DFT results

amorphous In-Zn oxide (In:Zn = 5:1), In atom (bonded to 5 O and 1 H; to 6 O without the defect; 1.90 Å from the defect) at interstitial H (charge -1; as H on metal; nearest metals Zn at 1.7 Å, In at 1.9 Å, In at 2.3 Å, In at 3.1 Å and In at 3.4 Å); r2SCAN (remark: such values missed their lab check, which had only other elements; a learned potential made the glass; usually not the lowest form at this charge); C_Q(¹¹⁵In): 258 MHz; asymmetry parameter of the nuclear quadrupole interaction: 0.56